HfC(100) (Fm3̄m) grown on BaNiO₃(112̄0) (P6₃/mmc) by r2SCAN+rVV10 (remark: this method failed a lab check: work of separation) → interfacial work of separation 1.92 J m⁻²
Cu₃TaS₄(110) (P4̄3m) grown on TiPtSn(110) (F4̄3m) by r2SCAN+rVV10 → interfacial work of separation 1.51 J m⁻², minimum interfacial distance 2.28 Å, interfacial dipole 0.69 eV
P-3m1 Ac2O3(0001) on P-3m1 CaMg2Sb2(0001) by r2SCAN+rVV10 → interfacial work of separation 1.00 J m⁻², minimum interfacial distance 2.01 Å, interfacial dipole -0.91 eV
Pnma MoO3(100) on Fm-3m SrF2(111) by r2SCAN+rVV10 → interfacial work of separation 0.27 J m⁻², minimum interfacial distance 2.75 Å, interfacial dipole -0.08 eV
Rh₂P(110) (Fm3̄m) grown on GaN(110) (F4̄3m) by r2SCAN+rVV10 (remark: this method failed a lab check: work of separation) → interfacial work of separation 1.95 J m⁻²
P63/mmc Zr(0001) on P-3m1 SrMg2As2(0001) by r2SCAN+rVV10 (remark: this method failed a lab check: work of separation) → interfacial work of separation 1.59 J m⁻²
P63/mmc Ta3AlC2(0001) on I4/mmm NbGa3(001) by r2SCAN+rVV10 → interfacial work of separation 4.58 J m⁻², minimum interfacial distance 2.63 Å, Φ(Ta₃AlC₂) − Φ(NbGa₃) 0.62 eV
Pbca HfO2(010) on P4/nmm BiOF(001) by r2SCAN+rVV10 → interfacial work of separation 2.01 J m⁻², minimum interfacial distance 2.05 Å, interfacial dipole 0.91 eV